First-principles data

BaGe3 [#194], (10-11) facet, t_film = 11.5 Å
functional: DFT (PBEsol)
surface energy per unit area: 0.49 J m⁻²

Zn3STe2 [#156], (11-20) facet, t_film = 4.1 Å
functional: rSCAN
remark: doubtful: it includes the strain energy of another functional's geometry
surface energy per unit area: 0.21 J m⁻²

Na3LiC2O6 [#8]
functional: DFT (r2SCAN)
remark: doubtful: the cell isn't fully relaxed
ΔH_f: -1.90 eV/atom

SnSb2Te4 [#166], freestanding sheet, 2-layer
functional: r²SCAN+rVV10
E_vac − E_CBM: 4.27 eV